First-principles data

Task: estimate the PBE+D3 result for Ga2CS (space group P3m1, no. 156) ((0001) plane strained biaxially by +3%).
Answer: calculated smallest direct gap 0.816 eV